## Al1 N1, Y–Be complex (Y_Al–Be_Al), charge 0, spin 1/2, about C1 symmetry, nucleus: Be with 4 N at 1.79 to 1.83 Å, part of the defect, 1.83 Å from the atom with the most spin
DD-PBE0 on HSE06 geometries results
isotropic hyperfine coupling constant for ⁹Be: 4.71 MHz
dipolar hyperfine coupling constant T of ⁹Be (A∥ = a_iso + 2T): -0.82 MHz
e²qQ/h (⁹Be): 0.59 MHz
Voronoi atomic spin population ρ: -0.005 electrons